Computed values

compound & system & functional & remark & initial-state chemical shift of the O 1s binding energy from its mean in the defect-free film [eV] & initial-state ΔBE(O 1s) vs. the same atom without the defect [eV] \\
\hline
amorphous In-Ga-Zn-O (In:Ga:Zn = 3:2:1) & O atom (of a hydroxyl; neighbours In at 2.14 Å (which has 5 O), In at 2.20 Å (6 O); H at 1.001 Å; 1.0 Å from the defect) at interstitial H (charge -1; as a hydroxyl; nearest metals Ga at 2.3 Å, In at 2.3 Å, In at 2.6 Å, In at 2.9 Å and Ga at 2.9 Å) & r2SCAN & not checked against measurements; a learned potential made the glass; it may ionize in a larger cell; metals trap two of the electrons, and in HSE06 such forms are almost never as stable as charge +1; without the cell's charged background, about 0.2 eV higher per unit of positive charge; with the core hole its sign may differ & 0.06 & -0.30 \\
amorphous Ga-Zn-O with Ga:Zn = 1:1 & O atom (bonded to 1 Ga and 3 Zn; 3.43 Å from the defect) at interstitial H (charge -1; as H on metal; nearest metals Zn at 1.7 Å, Zn at 1.7 Å, Ga at 2.6 Å, Ga at 3.0 Å and Zn at 3.4 Å) & r2SCAN & not checked against measurements; a learned potential made the glass; the structure isn't a minimum in HSE06; usually not the lowest form at this charge; without the cell's charged background, about 0.2 eV higher per unit of positive charge; with the core hole its sign may differ & 0.71 & 0.25 \\